Simulation summary

| crystal | symmetry | functional | shear modulus μ [GPa] | Young's modulus E [GPa] |
|---|---|---|---|---|
| ZrNiZn4 | Pmma | r²SCAN | 49 | 131 |
| TaRhGe | Pnma | r²SCAN | 102 | 266 |